Calculated properties

| formula | symmetry | method | remark | mean electron effective mass [electron masses] |
|---|---|---|---|---|
| C₆H₇N₃O₃ | P2₁/c | rVV10 | doubtful | 4.51 |